DFT results

| Formula | Functional | Remark | Vacuum work function [eV] |
|---|---|---|---|
| nitrogen adsorbed on Cu(111) at a coverage of 0.25 monolayer | PBEsol | the added element's arrangement is assumed | 5.91 |